Calculated properties

We ran r2SCAN meta-GGA on the (104) facet of Sb2 Sr1 Zn2 [I4/mmm] and found that its surface energy per unit area is 0.37 J/m².